r2SCAN+rVV10 run on IrSiTe₃ in R3̄, (0001) facet finished: ionization potential (IP) = 5.12 eV